According to TASK, a neutral Rb vacancy in RbMnCl2Br (I4/mcm) (40-atom cell) (remark: doubtful: the moment doesn't fit the electron count, so bands are partly filled on this k-mesh) has a net spin magnetization integrated over the cell of 0.507 μ_B and a highest spin moment of any atom of 4.584 μ_B.
At the MS0 level, the V_Pb (q = 0) defect in CdK2O4Pb (P2/m) (32-atom cell) shows a net spin magnetization integrated over the cell of 4 μ_B and a highest spin moment of any atom of 0.611 μ_B.
At the LDA level, the Au_Mg defect in BeMgO4Zn2 (I-42m) (1 in 4) (remark: doubtful) shows a net spin magnetization integrated over the cell of 0.000 μ_B and a highest spin moment of any atom of 0.000 μ_B.
At the PBEsol level, the N_C defect in CCoY (P42/mmc) (1 in 8) (remark: doubtful) shows a net spin magnetization integrated over the cell of 0.000 μ_B.